DFT results

formula & system & theory & remark & initial-state contribution to the O 1s binding energy shift from the average over O atoms in the defect-free film [eV] & change in the atom's initial-state O 1s binding energy on introducing the defect [eV] \\
\hline
amorphous indium gallium zinc oxide with an atomic ratio of In:Ga:Zn = 5:1:3 & O atom (bonded to 4 In; 3.57 Å from the defect) at an O vacancy holding one H (charge -1; as H on metal; the missing O was bonded to 3 In and 1 Zn; nearest metals In at 2.0 Å, In at 2.0 Å, Zn at 2.3 Å, In at 2.5 Å and In at 3.7 Å) & r2SCAN & not checked against measurements; a learned potential made the glass; it may ionize in a larger cell; metals trap two of the electrons, and in HSE06 such forms are almost never as stable as charge +1; without the cell's charged background, about 0.2 eV higher per unit of positive charge; with the core hole its sign may differ & 0.00 & -0.06 \\